Calculated properties

compound  symmetry  case  theory  surface energy σ [J m⁻²]
SmIO5  C2/c  (11-2) surface  r2SCAN+rVV10  0.82
HfO8Zr3 (11-1)  P1  -  r2SCAN+rVV10  1.59